An O atom (neighbours Ga at 1.77 Å (which has 4 O), Zn at 1.94 Å (4 O), In at 2.15 Å (5 O); 1.8 Å from the defect) at an O vacancy (charge +2; the missing O was bonded to 1 In, 1 Ga and 1 Zn; nearest metals Ga at 2.2 Å, In at 2.3 Å, Zn at 2.3 Å, Zn at 2.7 Å and Zn at 3.2 Å) in InGaZnO4 (amorphous, quench rate = 3 K/ps) was studied in r2SCAN ΔSCF (remark: not checked against measurements; a learned potential made the glass; without the cell's charged background, about 0.2 eV higher per unit of positive charge), where its O 1s core-level binding energy shift relative to the O average in the defect-free film equals 0.41 eV.

Within HSE06 ΔSCF on r2SCAN geometries, an O atom (neighbours Zn at 1.84 Å (which has 4 O), In at 2.07 Å (5 O), In at 2.12 Å (5 O); 3.06 Å from the defect) at an O vacancy holding one H (charge +1; as H on metal; the missing O was bonded to 3 In and 1 Zn; nearest metals In at 1.9 Å, In at 2.5 Å, In at 2.5 Å, Zn at 2.6 Å and In at 3.3 Å) in amorphous In-Ga-Zn oxide (In:Ga:Zn = 5:1:3) (remark: not checked against measurements; a learned potential made the glass; includes a lasting rearrangement of the glass; without the cell's charged background, about 0.2 eV higher per unit of positive charge) is found to have an O 1s core-level binding energy shift relative to the O average in the defect-free film of -0.75 eV.

Within PBEsol ΔSCF on r2SCAN geometries, V_Zr-V_O in Hf1 O4 Zr1 in Pc (polar orthorhombic phase, Hf and Zr in alternate (001) planes, charge -2, on the O site with 2 Zr at 2.04 to 2.16 Å and 1 Hf at 2.13 Å, atom: O with 2 Hf at 2.06 to 2.08 Å and 1 Zr at 2.12 Å, 2.3 Å from the defect) (remark: such values missed their lab check) is found to have a ΔEB(O 1s) relative to the same site in the perfect lattice of -1.07 eV and an O 1s core-level shift with respect to the site-averaged pristine bulk value of -0.84 eV.

Within HSE06 ΔSCF on r2SCAN geometries, Sb on La's site in hexagonal La2O3 in P-3m1 (charge +2, on the O site with 4 La at 2.37 to 2.45 Å, atom: O with 1 Sb at 2.07 Å and 4 La at 2.63 to 2.92 Å, 2.1 Å from the defect) (remark: such values missed their lab check) is found to have a ΔEB(O 1s) relative to the same site in the perfect lattice of 1.05 eV and an O 1s core-level shift with respect to the site-averaged pristine bulk value of 0.79 eV.